[r2SCAN] HfCd (space group P4/nmm): formation energy per atom = -0.10 eV/atom
[r2SCAN] Tm5Pd2Cd (space group I4/mcm), hydrogen at an interstitial site (H(i)) (remark: 4f moments left out): interstitial hydrogen binding energy = 1.25 eV, relaxation volume of one H interstitial = -1.3 Å³, total magnetic moment of the cell with one extra H atom relative to the pristine cell = -1.02 μ_B